* ordered In<sub>0.125</sub>Ga<sub>0.875</sub>N [Cm]: Boltzmann equation in the hybrid HSE06 κ<sub>L</sub> anisotropy (max/min) at 300 K from the HSE06 phonon BTE 1.09, lattice thermal conductivity along the least conductive direction at 300 K (BTE, HSE06) 95.03 W m-1 K-1, mean ratio of phonon linewidth to phonon frequency at 300 K from the Boltzmann equation with HSE06 force constants 0.22 %, Tr(κ<sub>ph</sub>)/3 at 300 K at the HSE06 level 100.4 W m-1 K-1